According to r²SCAN, cubic Co₃In₇ in Im-3m, #229 has a density of 8.16 g/cm³, an energy above competing phases of 49 meV/atom, a cohesive energy of 3.06 eV/atom and a states at Fermi level of 0.40 per eV per atom.
According to r2SCAN+rVV10, the (11-20) surface of PrZn in P63/mmc has a surface energy of 1.20 J/m2.
According to a search for surface states (r2SCAN+rVV10), Cd3ZnTe4 in P-43m has a theoretical semilocal surface band gap of 1.29 eV.
At the r2SCAN+rVV10 level, tetragonal LaIn₂Bi in P4/mmm, #123 shows a shear modulus of 24 GPa and a Young's modulus of 64 GPa.
At the r²SCAN level, ScWB3 in Cmcm shows a shear modulus of 235 GPa and a Young's modulus of 543 GPa.
At the r²SCAN level, a neutral bismuth vacancy in orthorhombic Ca₃Au₂Bi₂ in Cmmm, #65 shows a change of the net moment by a vacancy of 0.00 μB.
According to r²SCAN, the (111) surface of tetragonal Ti₄VSi₃ in I4/mcm, #140 has a surface energy of 2.33 J/m2.
According to r2SCAN+rVV10, triclinic CuGa₁₁Se₃₀ in P1, #1 has a net magnetic moment of 0.00 μB/atom.
According to r²SCAN, Ni2SiAs in Pbca has a net magnetic moment of 0.00 μB/atom.
According to r²SCAN, tetragonal Fe₄Ni₅ in I4/mmm, #139 has a shear modulus of 85 GPa and a Young's modulus of 224 GPa.
At the DD-RSH-CAM with spin-orbit coupling level, orthorhombic ordered InAs₀.₇₅P₀.₂₅ in Pmm2, #25 shows a theoretical band gap of 0.61 eV.
According to r2SCAN+rVV10, the (110) surface of cubic CaAuBi in F-43m, #216 has a surface energy of 0.85 J/m2.